Computed values

Task: estimate the RPBE on rescaled r2SCAN geometries result for a free-standing 0.62 nm diameter [110] nanowire of CuAl2 (space group I4/mcm) (18 atoms per repeat, as Al12Cu6) (remark: run without spin, though it may be magnetic).
Answer: density of states at the Fermi level 0.646 states/(eV atom)

Q: What does r2SCAN give for an added N atom (bonded to 1 Ti at 1.88 Å and 2 Hf at 2.10 to 2.12 Å; 2.1 Å into the amorphous HfO2 from the electrode's outer plane) at interstitial N (2.1 Å into the amorphous HfO2 from the electrode's outer plane) in a stack of junction of amorphous HfO2 and amorphous SiO2 between TiN(001) slabs with its oxygen content raised by 1.7 atoms per square nanometer (remark: one small model of the interface; includes a wider rearrangement of the stack)?
A: The Bader charge of N (ground state) is -1.62 e and the gain of electrons on the atom with a core hole (in the bands within about 1 eV of the Fermi level) is 0.00.

Task: estimate the r2SCAN result for near-interface O vacancy in GeO2/Ge(001) (0.6 Å into the amorphous GeO2 from interface 1, total charge +1, reaction: among the atoms of Ge-H-Ge, a step that breaks Ge-H and forms Ge-Ge and O-H) (remark: one path at one site in one model; a more direct path may be much lower; may include a change elsewhere in the stack; more than one step, with one saddle converged; the products have a lower arrangement; not checked against measurements).
Answer: reverse barrier 0.99 eV

Q: What does r2SCAN on HSE06 geometries give for the germanium–vacancy complex (GeGa–VGa) in wurtzite GaN (space group #186) (charge -1, spin 1/2, about Cs symmetry, nucleus: Ga with 4 N at 1.95 to 1.96 Å, 2.94 Å from the atom with the most spin)?
A: The quadrupole coupling eQVzz/h of ⁶⁹Ga is 4.38 MHz and the net spin on the atom (in its Voronoi cell) is -0.003 electrons.

Task: estimate the ωB97X-D3(BJ) result for gaseous PtO2⁻ (doublet, anion of: platinum dioxide).
Answer: zero-point energy 0.120 eV

Task: estimate the HSE06 result for the boron–indium complex (BSi–InSi) in diamond cubic Si (space group #227) (charge -1, spin 1/2, about C3v symmetry, nucleus: Si with 4 Si at 2.36 Å, 5.69 Å from the atom with the most spin, mean of 3 alike) (remark: the isotropic part lacks core polarization).
Answer: principal ²⁹Si hyperfine value (smallest in size) -4.49 MHz, principal ²⁹Si hyperfine value (middle in size) -4.80 MHz and principal ²⁹Si hyperfine value (largest in size) -10.1 MHz

Task: estimate the HSE06 (relaxed in HSE06) result for interstitial O in a non-crystalline In-Ga-Zn mixed oxide (In:Ga:Zn = 1:1:2 by moles of metal) (at a site where it rests at charge 0 as a peroxide ion, with O bonded to In at 2.17 Å, Zn at 2.25 Å, In at 2.31 Å, and O bonded to Zn at 1.95 Å, In at 2.12 Å) (remark: a learned potential made the glass; not checked against measurements, and a related check on crystals missed; the RPA puts such levels lower in energy; one site in one model).
Answer: transition level below conduction band (0/-2) 1.22 eV

Q: What does scalar-relativistic r2SCAN give for an isolated pair of neutral Sc and Hf atoms (lowest electronic state found)?
A: The highest occupied orbital energy (2.2 Å apart) is -2.96 eV.

Task: estimate the HSE06 result for O on As's site with added H near the interface of Al2O3 on As-terminated In0.5Ga0.5As(001) (4.4 Å below the upper Al2O3/As-terminated In0.5Ga0.5As(001) interface (interface 1), in the In0.5Ga0.5As) (remark: one site in one model; not checked against measurements).
Answer: binding energy (positive if bound) relative to a free H atom (charge +1 before and after) 2.44 eV and binding energy (positive if bound) relative to a free H atom (charge 0 before and after) 2.89 eV

Task: estimate the PBEsol (partly with r2SCAN force constants) + T-matrix and Boltzmann transport result for Be on Ga's site in ZnInGaO4 (space group R3m) (ordered model, charge -1, no free-carrier scattering, 1e20 defects/cm³) (remark: the same calculation in r2SCAN missed its lab check on dopants that give free carriers; the defect's scattering is probably a little low; the real, disordered material conducts heat much less well).
Answer: mean phonon-defect scattering rate from the force-constant change alone (0.5 THz) 0.021 ns⁻¹, mean phonon-defect scattering rate from the force-constant change alone (1 THz) 0.28 ns⁻¹, mean phonon-defect scattering rate from the force-constant change alone (1.5 THz) 1.6 ns⁻¹, mean phonon-defect scattering rate from the force-constant change alone (2 THz) 8.8 ns⁻¹, mean phonon-defect scattering rate from the force-constant change alone (3 THz) 42 ns⁻¹ and mean phonon-defect scattering rate from the force-constant change alone (4 THz) 74 ns⁻¹

Task: estimate the r2SCAN result for an extra Mg atom in amorphous SiOₓ with x = 1.5 (charge +1, Fermi level at the gap centre, ⟨lowest-energy site⟩ averaged over the simulation cells) (remark: not checked against measurements; the glass is a bond-switching model; the glass settled further in some cells).
Answer: solution energy (against bulk Mg) 1.21 eV and solution energy (against a free Mg atom) -0.50 eV

Task: estimate the CCSD(T) with measured sublimation enthalpies result for the reaction Ru(PhEt)(chd)(g) + 14 O2(g) → Ru(s) + 14 CO2(g) + 9 H2(g) (PhEt: ethylbenzene, chd: 1,3-cyclohexadiene).
Answer: reaction enthalpy at 298 K -59.31 eV

Task: estimate the PBEsol + Boltzmann transport with electron-phonon scattering result for LaNi2Si (space group #166) (remark: the same calculation in r2SCAN missed its lab check).
Answer: phonon-limited resistivity at 295 K (along a) 14.2 μΩ cm, phonon-limited resistivity at 295 K (along c) 46.8 μΩ cm, phonon-limited resistivity at 295 K (from the conductivity's mean over directions) 18.4 μΩ cm and electron mean free path at 295 K, as ρλ over the phonon-limited resistivity 5.61 nm

Q: What does one-shot HSE06 on r2SCAN+rVV10 orbitals and geometries give for a freestanding HfO2 membrane with (011) faces and 8 cation layers, derived from the polar oIII polymorph (Pca2_1) (c as polar axis, N and F replacing O on the (+) and (−) surfaces respectively, 1 each per 37 Å² cell) (remark: this method missed its lab check; the k-mesh can miss a band edge)?
A: The ionisation energy (from the bulk band edge, polarization's positive face) is 7.21 eV and the ionisation energy (from the bulk band edge, polarization's negative face) is 7.39 eV.

Q: What does r2SCAN+rVV10 give for the reaction SiH4(g) → SiH3* + H* (dissociative adsorption) at the two atoms of one dimer (bare Si and bare Si) on clean Si(001)-2×1, with one Sb atom just under the site (2.36 nm² cell)?
A: The zero-point correction to the adsorption energy before reaction is 0.04 eV and the zero-point correction to the reaction energy (from the separated reactants to the product) is 0.06 eV.

Q: What does r2SCAN + dilute-defect thermodynamics with r2SCAN vibrations give for a calcium-on-aluminum antisite (CaAl) in Al4Ca (space group #139) (site with 4 equivalent positions in the cell and -4m2 symmetry) (remark: not checked against measurements)?
A: The log10 of the equilibrium concentration per lattice site at 400 °C (stoichiometric crystal) is -19.1, the log10 of the equilibrium concentration per lattice site at 400 °C (0.2 at.% excess Al) is -23.3 and the log10 of the equilibrium concentration per lattice site at 400 °C (0.2 at.% excess Ca) is -2.8.

Q: What does optB88-vdW//r2SCAN+rVV10 give for the reaction MoCl5 → MoCl4* + Cl* at a full inhibitor layer of aniline (bound by aniline + OH* → C6H6N* + H2O; 2.3 per nm²), less one molecule per cell, on hydroxylated monoclinic ZrO2(-111) facet bearing 4.5 bridging OH groups per square nanometer (simulation cell cross-section 1.33 nm²) (remark: not checked against measurements)?
A: The transition-state energy (relative to the separated reactants) is -1.88 eV, the activation barrier (from the adsorbed state) is 0.51 eV, the shift of the transition-state energy by the inhibitor (inhibited less uninhibited surface, each at its best site) is 0.84 eV and the reaction energy (from the separated reactants to the adsorbed products) is -2.48 eV.

Task: estimate the transition-state theory on r2SCAN+rVV10 result for Si2H6 adsorbed on amorphous Al2O3 with 7.2 OH per nm² (1.11 nm² cell, gas at 10 Pa) (remark: not checked against measurements; includes a surface proton's move; one patch of a glass that a learned potential made; the slab has a lower form).
Answer: log10 of the equilibrium fractional coverage by the intact molecule, ignoring reactions (250 °C) -6.3

Task: estimate the rev-vdW-DF2 result for clean RuAl(110) with adsorbed SiH4 (coverage 1.00 per nm², reacted: split into SiH2 (on Ru) and 2 × H (on Ru), 2 Si-H bonds opened) (remark: the same calculation in r2SCAN+rVV10 missed its lab check).
Answer: reactive adsorption energy from the gas (negative if exothermic) -2.87 eV

Q: What does RPBE//rev-vdW-DF2 give for the reaction H2O* → OH* + H* on Mo(321) (remark: not checked against measurements)?
A: The reaction energy (each species adsorbed separately) is -1.67 eV.

Q: What does r2SCAN give for iridium interstitial in amorphous NbN (seeded in the largest open-volume sites and relaxed, site-averaged) (remark: not checked against measurements; a learned potential made the glass; the glass settled further at some sites)?
A: The solution energy (against bulk Ir) is 0.66 eV.

Task: estimate the r2SCAN result for B on C's site next to interstitial O in 4H-SiC (space group P63mc) (4H polytype, charge +1, Cs symmetry, local vibrational mode: the highest of 4, mainly a stretch of O-B).
Answer: harmonic wavenumber 1222 cm-1, harmonic wavenumber (¹⁸O in place of ¹⁶O at the defect's O) 1198 cm-1 and harmonic wavenumber (¹⁰B in place of ¹¹B at the defect's B) 1259 cm-1

Q: What does CCSD(T)//ωB97X-D3(BJ) give for the gas-phase ion-pair formation e⁻ + TaHCl3 → TaHCl2⁺ + Cl⁻ + e⁻ (remark: not checked against measurements)?
A: The thermochemical threshold energy at 0 K is 8.86 eV.

Q: What does binary-encounter-Bethe (BEB) theory on Hartree-Fock orbitals with an ωB97M-V threshold give for gaseous c-C5HF7 (name: 1,3,3,4,4,5,5-heptafluorocyclopentene) (remark: not checked against measurements)?
A: The total electron-impact ionization cross section at 100 eV is 13.0 Å², the total electron-impact ionization cross section at 200 eV is 12.2 Å², the total electron-impact ionization cross section at 500 eV is 8.15 Å² and the total electron-impact ionization cross section at 1000 eV is 5.22 Å².

Task: estimate the scalar-relativistic r2SCAN result for an isolated pair of neutral Sc and Mn atoms (lowest electronic state found, relative to the separate atoms) (remark: not checked against measurements).
Answer: interaction energy (0.2 Å apart) 9886.3 eV, interaction energy (0.25 Å apart) 6143.2 eV, interaction energy (0.3 Å apart) 3956.6 eV, interaction energy (0.35 Å apart) 2645.7 eV, interaction energy (0.4 Å apart) 1843.4 eV and interaction energy (0.45 Å apart) 1335.9 eV

Q: What does HSE06 on r2SCAN geometries give for a Zn atom (bonded to 4 O; 3.47 Å from the defect) at an O vacancy (charge +2; the missing O was bonded to 1 Ga and 3 Zn; nearest metals Zn at 2.1 Å, Zn at 2.2 Å, Zn at 2.3 Å, Ga at 2.4 Å and Zn at 3.5 Å) in amorphous ternary oxide containing gallium and zinc in a mole ratio of 1 to 5 (remark: such values missed their lab check; a learned potential made the glass; includes a lasting rearrangement of the glass)?
A: The quadrupole coupling C_Q of ⁶⁷Zn is 22.3 MHz.

Q: What does B2GP-PLYP-D3(BJ)//ωB97X-D3(BJ) give for the loss of OH from TaCl4(OH) to give TaCl4 in the gas phase (remark: not checked against measurements)?
A: The bond dissociation energy at 0 K is 4.44 eV.

Q: What does HSE06 give for hydrogen interstitial defect in a-Ga-Zn-O, Ga/Zn = 5/1 (174-atom supercell, sample 5) (remark: a learned potential made the glass; not checked against measurements; the RPA puts such levels lower in energy)?
A: The transition level below conduction band (+1/-1, between each charge's most stable site, counting only the hydride at -1) is -0.09 eV and the transition level below conduction band (+1/-1, between each charge's most stable site) is 0.00 eV.

Task: estimate the DD-PBE0 on HSE06 geometries result for Zn on In's site in bixbyite In2O3 (space group Ia-3) (charge 0, spin 1/2, on the In site with 6 O at a mean 2.19 Å, about C2 symmetry, nucleus: In with 6 O at 2.12 to 2.24 Å, 4.93 Å from the atom with the most spin, mean of 2 alike) (remark: a lower, rearranged state exists; the isotropic part lacks core polarization).
Answer: isotropic ¹¹⁵In hyperfine coupling a -15.2 MHz and axial ¹¹⁵In hyperfine coupling b (A∥ = a + 2b) 0.57 MHz

Q: What does r2SCAN+rVV10 give for Ir single atom + V_S(top) + V_S(bottom), nearest pair, in free-standing 1T-TiS2 monolayer (adsorption site, 46-atom periodic sheet)?
A: The work function (on the atom's side) is 5.58 eV.

Q: What does PBEsol on r2SCAN geometries give for aluminum substituting for nitrogen (AlN) in Ta4N3 (space group #139) (ordered alloy, preferred inequivalent site, μ upper bounds from elemental references or spontaneous vacancy formation, without competing compounds) (remark: not checked against measurements)?
A: The solution energy (Ta-rich, Al from bulk Al) is 5.70 eV and the solution energy (N-rich, Al from bulk Al) is 7.04 eV.

Q: What does PBEsol give for Pca2₁ ZrO2 with 6.25% Ce on the cation sites (in-plane lattice fixed to the polar phase's (111) plane at -3% biaxial strain, most stable orientation of this phase, one Zr30Ce2O64 special quasirandom structure) (remark: not checked against measurements)?
A: The shortest edge of the pseudocubic cell is 5.040 Å, the middle edge of the pseudocubic cell is 5.060 Å and the longest edge of the pseudocubic cell is 5.199 Å.